Simulation summary

Cd<sub>2</sub>Ga<sub>2</sub>Sn<sub>3</sub> (P-1)
functional: HSE12
remark: doubtful: it includes the strain energy of another functional's geometry
E − E(P-1 order, 50% unlike pairs): -0.011 meV/atom